DFT results

DFT-r2SCAN predicts that orthorhombic Y3IrGa3 (space group #63) has an E_f of -0.79 eV atom⁻¹.